Computed values

HSE06@PBE run on W3MoO12 (Pmm2) finished: theoretical widest gap near the Fermi level = 1.968 eV, theoretical gap between filled and empty levels = 1.968 eV
r²SCAN run on SnPbGe2Se4 (P4/mmm) finished: energy of formation = -0.3 eV per atom